DFT results

| formula | case | theory | remark | minimum segregation energy over all sites, relative to a substitutional site in bulk Cu (negative if bound) [eV] |
|---|---|---|---|---|
| Sb in the symmetric tilt Σ3(111)/[1-10] GB of fcc Cu | one solute atom per 0.66 nm² | r²SCAN | this method missed its lab check | 0.00 |